YSc2AlN4 (space group I4/mmm), -2.4% uniaxial strain along [001] by PET-MAD-S 1.6 (machine-learned potential) -> ΔE vs. the undeformed cell 9.129 meV/atom, uniaxial normal stress (compression negative) -10.82 GPa
Ga5AlN4P2 (space group P3m1, No. 156), under biaxial strain of -4.5% in the (0001) plane, other dimensions fixed by PET-MAD-S 1.6 (machine-learned potential) -> ΔE vs. the undeformed cell 58.76 meV/atom, ⟨σ_∥⟩ (tension positive) -16.65 GPa
macedonite (PbTiO3), (001) biaxial strain, ε = +2% by DFT (PBEsol) -> ΔE vs. the undeformed cell 5.459 meV/atom
2H-CuInO2 (space group P63/mmc, No. 194), under biaxial strain of +1.6% in the (11-20) plane, other dimensions fixed by PET-MAD-S 1.6+D3(BJ) (machine-learned potential) -> ΔE vs. the undeformed cell 7.782 meV/atom, ⟨σ_∥⟩ (tension positive) 5.494 GPa
BaSrTi2O6 (barium strontium titanium oxide) (space group Pm, No. 6), (100) biaxial strain, ε = -1.6% by DFT (PBEsol) -> ΔE vs. the undeformed cell 4.682 meV/atom, ⟨σ_∥⟩ (tension positive) -4.096 GPa
CuAu-I-type GaAs0.5Sb0.5, (001) biaxial strain, ε = +2.4% by MACE-MPA-0 (machine-learned potential) -> ΔE vs. the undeformed cell 6.308 meV/atom, ⟨σ_∥⟩ (tension positive) 1.532 GPa
Si3Ge2Sn (space group P3m1), +0.5% biaxial strain in the (0001) plane by r2SCAN meta-GGA -> ΔE vs. the undeformed cell 0.574 meV/atom, ⟨σ_∥⟩ (tension positive) 0.889 GPa
AlBNP (space group P-6m2, No. 187), shear strain of +3% between the [1-100] and [11-20] directions by PET-MAD-S 1.6+D3(BJ) (machine-learned potential) -> ΔE vs. the undeformed cell 6.155 meV/atom, stress in shear 4.448 GPa
SnPt2S2Te3Se, two-dimensional (2D) nanosheet, +2.4% uniaxial strain along the shortest lattice vector by DFT (PBEsol) -> ΔE vs. the undeformed cell 4.468 meV/atom, σ_2D (uniaxial, tensile positive) 1.498 N/m
Mg2ZnO3 (magnesium zinc oxide) (space group I4/mmm, No. 139), (001) biaxial strain, ε = +0.8% by SevenNet-0 (machine-learned potential) -> ΔE vs. the undeformed cell 0.979 meV/atom, ⟨σ_∥⟩ (tension positive) 1.968 GPa
orthorhombic SrSnO3 (space group Pnma), +2% uniaxial strain along [010], other dimensions held by MACE-MPA-0 (machine-learned potential) -> ΔE vs. the undeformed cell 3.895 meV/atom, uniaxial normal stress (compression negative) 4.420 GPa
PbSn4Te5 (lead tin telluride) (space group I4/mmm, No. 139), under biaxial strain of +3% in the (100) plane, other dimensions fixed by DFT-LDA -> ΔE vs. the undeformed cell 19.83 meV/atom, ⟨σ_∥⟩ (tension positive) 3.150 GPa
LaLuO3 (space group P3m1), -1% biaxial strain in the (0001) plane by r2SCAN meta-GGA -> ΔE vs. the undeformed cell 2.924 meV/atom, ⟨σ_∥⟩ (tension positive) -2.963 GPa
ordered MoS1.5Se0.5 (space group P3m1, No. 156), -3% [1-100] uniaxial strain by DFT (PBE) (remark: doubtful: it includes the strain energy of another functional's geometry) -> ΔE vs. the undeformed cell 19.82 meV/atom
TlO4Cl (space group F-43m, No. 216), (110) biaxial strain, ε = +0.75% by DFT-LDA -> ΔE vs. the undeformed cell 0.269 meV/atom, ⟨σ_∥⟩ (tension positive) 0.335 GPa
rocksalt InSb (space group Fm-3m, No. 225), -1% [111] uniaxial strain by r2SCAN meta-GGA -> ΔE vs. the undeformed cell -0.001 meV/atom, uniaxial normal stress (compression negative) -0.119 GPa
CdZnTe2 (space group P-4m2), -0.5% uniaxial strain along [100] by DFT (PBE) -> ΔE vs. the undeformed cell 0.068 meV/atom, uniaxial normal stress (compression negative) -0.185 GPa
PbSb2O6-type SrSb2O6 (space group P-31m, No. 162), (0001) biaxial strain, ε = +3% by PBE+D3(BJ) -> ΔE vs. the undeformed cell 20.35 meV/atom, ⟨σ_∥⟩ (tension positive) 7.066 GPa
Sn2GeSiO8 (space group Cmmm, No. 65), uniaxial strain ∥ [001]: +2.4%, transverse dimensions constant by rigid-ion Morse (force field) -> ΔE vs. the undeformed cell 8.115 meV/atom, uniaxial normal stress (compression negative) 10.19 GPa
InB2N3 (space group Cm, No. 8), shear strain of +3% between the [100] and [010] directions by DFT (PBE) -> ΔE vs. the undeformed cell 4.302 meV/atom, stress in shear 4.156 GPa
Mo2SSe3, sheet, +1.6% uniaxial strain along a shortest lattice vector by DFT (PBE) -> ΔE vs. the undeformed cell 2.491 meV/atom, σ_2D (uniaxial, tensile positive) 1.613 N/m
GeSi11 (space group Pmm2), +3% uniaxial strain along [010], other dimensions held by DFT-LDA -> ΔE vs. the undeformed cell 9.919 meV/atom, uniaxial normal stress (compression negative) 5.182 GPa
Ga3AlP3Sb (space group P3m1), +1.5% biaxial strain in the (10-10) plane by GFN1-xTB (tight binding) -> ΔE vs. the undeformed cell 4.067 meV/atom, ⟨σ_∥⟩ (tension positive) 1.887 GPa
WMo2Si6 (tungsten molybdenum silicide) (space group C222, No. 21), (010) biaxial strain, ε = +0.5% by DFT (PBEsol) -> ΔE vs. the undeformed cell 1.026 meV/atom, ⟨σ_∥⟩ (tension positive) 2.580 GPa